We ran r2SCAN+D4 on rhombohedral PCl5 (#160) and found that its theoretical least direct gap is 3.18 eV.
When tetragonal CsNaHfF6 (#129) is calculated with r2SCAN, the magnetic moment is 0.0 μB per atom.
We ran r2SCAN on rhombohedral LiPd6B (#148) and found that its magnetic moment is 0.0 μB per atom.
When Li5CrBr8 (Cmmm) is calculated with r2SCAN, the volume is 23 Å³ per atom.
When orthorhombic Rb4CuO2I2 (#69) is calculated with r2SCAN+rVV10, the theoretical least direct gap is 1.26 eV.
When monoclinic Ba2Co2O5 (#5) is calculated with r2SCAN+U, the density is 5.55 g/cm³.
When FeAl2O4 (I41/amd) is calculated with PBEsol+DMFT at 600 K, paramagnetic, the largest instantaneous local moment along one axis by DMFT is 3.87 μB, the paramagnet's largest lasting local moment along one axis by DMFT is 3.9 μB and the gap of the paramagnet by DMFT is 4.3 eV.
When monoclinic MgPtAu4 (#8) is calculated with r2SCAN, the bulk modulus is 153 GPa.